Computed values

At the GFN1-xTB (tight binding) level, triclinic HfW$_3$Se$_8$ (No. 1) shows a frequency of the lowest Γ-point optical mode (negative values denote imaginary frequencies) of 59.80 cm-1.
At the PBE+D3(BJ) level, 1T-SnS$_2$ shows a frequency of the lowest Γ-point optical mode (negative values denote imaginary frequencies) of 200.0 cm-1, a ⟨ε$_∞$⟩ of 8.063 and an isotropically averaged refractive index n(λ → ∞) of 2.840. In experiments on it, the electronic permittivity is 7.6 (in the basal plane, infrared reflectivity) and the refractive index is 2.72 (CdI2 type, single crystal, at 2100 nm, in the basal plane, 300 K, reflectivity).
At the DFT-r2SCAN level, omega-phase Ti (+1% uniaxial strain along [11-20]) shows a frequency of the lowest Γ-point optical mode (negative values denote imaginary frequencies) of 143.7 cm-1.
According to DFT-PBE, B1 N5 Sc3 Y1 (R3m) has a frequency of the lowest Γ-point optical mode (negative values denote imaginary frequencies) of -529.1 cm-1.
At the DFT-PBEsol level, monoclinic InAlN$_2$ (No. 8) (+0.8% biaxial strain in the (001) plane) shows a frequency of the lowest Γ-point optical mode (negative values denote imaginary frequencies) of 91.57 cm-1.
According to DFT-PBEsol, rhombohedral ScInN$_2$ (No. 166) (+2% biaxial strain in the (10-10) plane) has a frequency of the lowest Γ-point optical mode (negative values denote imaginary frequencies) of 115.7 cm-1.
At the DFT-r2SCAN level, hexagonal Mg$_4$PBr$_5$ (No. 189) (on the lattice of Mg4PCl5) shows a frequency of the lowest Γ-point optical mode (negative values denote imaginary frequencies) of 34.22 cm-1.
According to PET-OMat-S (machine-learned potential), tetragonal Cs$_2$GeSnI$_6$ (No. 83) has a frequency of the lowest Γ-point optical mode (negative values denote imaginary frequencies) of -114.5 cm-1.
At the PET-MAD-S 1.6 (machine-learned potential) level, orthorhombic Hf$_2$SeS (No. 44) shows a frequency of the lowest Γ-point optical mode (negative values denote imaginary frequencies) of 110.0 cm-1.
According to DFT-PBEsol, monoclinic ScAl$_5$N$_6$ (No. 12) (+2% uniaxial strain along [010]) has a frequency of the lowest Γ-point optical mode (negative values denote imaginary frequencies) of 238.3 cm-1, a ⟨ε$_∞$⟩ of 6.132 and an isotropically averaged refractive index n(λ → ∞) of 2.476.
According to PET-OMat-S (machine-learned potential), trigonal WMoN$_2$ (No. 156) has a frequency of the lowest Γ-point optical mode (negative values denote imaginary frequencies) of 85.38 cm-1.
At the PET-OMAD-S (machine-learned potential) level, MgAl2CGe (P3m1) shows a frequency of the lowest Γ-point optical mode (negative values denote imaginary frequencies) of 170.2 cm-1.